Simulation summary

[r2SCAN+rVV10] RuAl(110) at a terrace F density of 4.0 per nm², etch step *RuF2 + *F → RuF3(g) (the Ru is an adatom, and takes F from the terrace), 1.00 nm² cell (remark: r2SCAN+rVV10's magnetism here may be an artefact): ruthenium-fluorine distance in the transition-state geometry, for the bond that forms = 2.42 Å, r(Al-F) at the TS, bond broken = 2.55 Å, r(Ru-F) at the TS, bond broken = 4.10 Å, lower bound on the imaginary-mode wavenumber of the transition state = 172 cm⁻¹